DFT results

Within transition-state theory on r²SCAN+rVV10, the ligand transfer F* + Ga(CH3)3 → CH3* + GaF(CH3)2, which hands CH3 to a top Si atom (originally bonded to 3 O and 1 F) on α-cristobalite SiO2(101) slab with a surface concentration of 4.9 F atoms per nm² (1.63 nm² surface cell) (remark: this method missed its lab check on barriers) is found to have a log10 of the rate in s⁻¹ at which a free site reacts over the barrier with the gas at 1 Torr, 150 °C of -8.5, a log10 of the rate in s⁻¹ at which a free site reacts over the barrier with the gas at 1 Torr, 250 °C of -7.0, a log10 of the rate in s⁻¹ at which a free site reacts over the barrier with the gas at 1 Torr, 350 °C of -5.9, a log10(k/s⁻¹) from the adsorbed state at 150 °C of -1.0, a log10(k/s⁻¹) from the adsorbed state at 250 °C of 1.3 and a log10(k/s⁻¹) from the adsorbed state at 350 °C of 2.9.